Calculated properties

r2SCAN shifted to the HSE06 gap gives Ag3 Au1 S2 (space group R32) a refractive index at long wavelengths of 2.64, an electronic permittivity of 6.95, a refractive index at 589 nm of 2.95, a birefringence at long wavelengths of 0.130, a birefringence at 589 nm of 0.108 and an onset of direct absorption at 1 per μm of 2.45 eV.

r2SCAN+rVV10 shifted to the HSE06 gap gives Bi1 Ga1 S3 (space group Ama2) a refractive index at long wavelengths of 2.72, an electronic permittivity of 7.39, a refractive index at 589 nm of 2.97, a birefringence at long wavelengths of 0.046, a birefringence at 589 nm of 0.056 and an onset of direct absorption at 1 per μm of 2.70 eV.

r2SCAN shifted to the HSE06 gap predicts that Bi4 O13 Si3 Sr1 (space group P63) has a refractive index at long wavelengths of 2.03, an electronic permittivity of 4.11, a refractive index at 589 nm of 2.08, a birefringence at long wavelengths of 0.042, a birefringence at 589 nm of 0.050 and a Abbe number of 29.

r2SCAN+rVV10 shifted to the HSE06 gap predicts that C12H8MnN8 (space group P21) has a refractive index at long wavelengths of 1.87, an electronic permittivity of 3.49, a refractive index at 589 nm of 1.93, a birefringence at long wavelengths of 0.241, a birefringence at 589 nm of 0.255 and a Abbe number of 17.

r2SCAN+rVV10 shifted to the HSE06 gap gives Br2 Pb3 Po2 (space group C2/m) a refractive index at long wavelengths of 3.49, an electronic permittivity of 12.2, a refractive index at 589 nm of 4.90, a birefringence at long wavelengths of 0.864, a birefringence at 589 nm of 2.069 and an onset of direct absorption at 1 per μm of 1.30 eV.

r2SCAN shifted to the HSE06 gap predicts that Eu1 La1 O7 Zr2 (space group Imma) has a refractive index at long wavelengths of 1.99, an electronic permittivity of 3.96, a refractive index at 589 nm of 2.03, a birefringence at long wavelengths of 0.005, a birefringence at 589 nm of 0.006 and a Abbe number of 27.

r2SCAN shifted to the HSE06 gap gives Ac6TeO12 (space group R-3) a refractive index at long wavelengths of 1.93, an electronic permittivity of 3.73, a refractive index at 589 nm of 1.96, a birefringence at long wavelengths of 0.001, a birefringence at 589 nm of 0.001 and a Abbe number of 40.

r2SCAN+rVV10 shifted to the HSE06 gap gives Cl2 Cu1 Fr1 (space group Cmcm) a refractive index at long wavelengths of 1.84, an electronic permittivity of 3.39, a refractive index at 589 nm of 1.88, a birefringence at long wavelengths of 0.078, a birefringence at 589 nm of 0.092 and a Abbe number of 33.

r2SCAN+rVV10 shifted to the HSE06 gap predicts that P6 Sn2 Sr5 (space group Pbam) has a refractive index at long wavelengths of 2.95, an electronic permittivity of 8.71, a refractive index at 589 nm of 3.38, a birefringence at long wavelengths of 0.090, a birefringence at 589 nm of 0.074 and an onset of direct absorption at 1 per μm of 1.30 eV.

r2SCAN+rVV10 shifted to the HSE06 gap predicts that As4 Ba3 P2 Sr3 (space group P-62m) has a refractive index at long wavelengths of 2.69, an electronic permittivity of 7.24, a refractive index at 589 nm of 3.31, a birefringence at long wavelengths of 0.479, a birefringence at 589 nm of 1.089 and an onset of direct absorption at 1 per μm of 1.70 eV.

r2SCAN+rVV10 shifted to the HSE06 gap predicts that WNCl3 (tungsten(VI) nitride chloride) (space group P-1) has a refractive index at long wavelengths of 2.21, an electronic permittivity of 4.86, a refractive index at 589 nm of 2.39, a birefringence at long wavelengths of 0.066, a birefringence at 589 nm of 0.086 and a Abbe number of 6.8.

r2SCAN+rVV10 shifted to the HSE06 gap predicts that C7H12N12O4S (space group P-1) has a refractive index at long wavelengths of 1.80, an electronic permittivity of 3.23, a refractive index at 589 nm of 1.86, a birefringence at long wavelengths of 0.448, a birefringence at 589 nm of 0.530 and a Abbe number of 14.

r2SCAN+U+rVV10 shifted to the HSE06 gap gives Cl6 Cs1 Mg1 Mo1 (space group P312) a refractive index at long wavelengths of 1.72, an electronic permittivity of 2.97, a refractive index at 589 nm of 1.76, a birefringence at long wavelengths of 0.007, a birefringence at 589 nm of 0.010 and a Abbe number of 30.

r2SCAN+rVV10 shifted to the HSE06 gap predicts that Rb3UTe4 (space group P2/c) has a refractive index at long wavelengths of 2.51, an electronic permittivity of 6.30, a refractive index at 589 nm of 2.60, a birefringence at long wavelengths of 0.253, a birefringence at 589 nm of 0.325 and an onset of direct absorption at 1 per μm of 1.41 eV.

r2SCAN shifted to the HSE06 gap predicts that Cs2 F7 Pb2 Tl1 (space group C2/m) has a refractive index at long wavelengths of 1.71, an electronic permittivity of 2.92, a refractive index at 589 nm of 1.74, a birefringence at long wavelengths of 0.020, a birefringence at 589 nm of 0.023 and a Abbe number of 28.

r2SCAN+rVV10 shifted to the HSE06 gap predicts that C3H6AuIN2S (space group P21/c) has a refractive index at long wavelengths of 2.04, an electronic permittivity of 4.18, a refractive index at 589 nm of 2.14, a birefringence at long wavelengths of 0.132, a birefringence at 589 nm of 0.169 and a Abbe number of 15.

r2SCAN+rVV10 shifted to the HSE06 gap gives MnPS3 (space group R-3) a refractive index at long wavelengths of 2.44, an electronic permittivity of 5.97, a refractive index at 589 nm of 2.57, a birefringence at long wavelengths of 0.312, a birefringence at 589 nm of 0.371 and a Abbe number of 15.

r2SCAN shifted to the HSE06 gap+SOC gives LiBaBi (space group P63/mmc) a refractive index at long wavelengths of 3.27, an electronic permittivity of 10.7, a refractive index at 589 nm of 4.06, a birefringence at long wavelengths of 0.290, a birefringence at 589 nm of 0.510 and an onset of direct absorption at 1 per μm of 0.72 eV.

r2SCAN+U shifted to the HSE06 gap predicts that Co1 Cr1 Mg30 O32 (space group P4/mmm) has a refractive index at long wavelengths of 1.74, an electronic permittivity of 3.03, a refractive index at 589 nm of 1.77, a birefringence at long wavelengths of 0.008, a birefringence at 589 nm of 0.021 and an onset of direct absorption at 1 per μm of 2.57 eV.

r2SCAN shifted to the HSE06 gap predicts that N4 Na1 Re1 Sr2 (space group P21/m) has a refractive index at long wavelengths of 2.26, an electronic permittivity of 5.10, a refractive index at 589 nm of 2.37, a birefringence at long wavelengths of 0.094, a birefringence at 589 nm of 0.113 and a Abbe number of 16.

Experimentally, LiBaF3 (Pm-3m) has a refractive index of 1.5 (at 589 nm). r2SCAN shifted to the HSE06 gap predicts that cubic perovskite barium lithium fluoride has a refractive index at long wavelengths of 1.56, an electronic permittivity of 2.43, a refractive index at 589 nm of 1.57, a Abbe number of 97, an onset of direct absorption at 1 per μm of 9.60 eV and a calculated onset above band gap of 0.85 eV.

r2SCAN shifted to the HSE06 gap predicts that B4 Ga3 O12 Pr1 (space group R32) has a refractive index at long wavelengths of 1.78, an electronic permittivity of 3.18, a refractive index at 589 nm of 1.80, a birefringence at long wavelengths of 0.062, a birefringence at 589 nm of 0.064 and a Abbe number of 65.

r2SCAN shifted to the HSE06 gap gives calcium metaborate(I) a refractive index at long wavelengths of 1.63, an electronic permittivity of 2.66, a refractive index at 589 nm of 1.64, a birefringence at long wavelengths of 0.104, a birefringence at 589 nm of 0.108 and a Abbe number of 71.

r2SCAN shifted to the HSE06 gap+SOC gives Br8 Na6 Pb1 (space group Fm-3m) a refractive index at long wavelengths of 1.83, an electronic permittivity of 3.36, a refractive index at 589 nm of 1.89, a Abbe number of 19, an onset of direct absorption at 1 per μm of 4.13 eV and a calculated onset above band gap of 0.34 eV.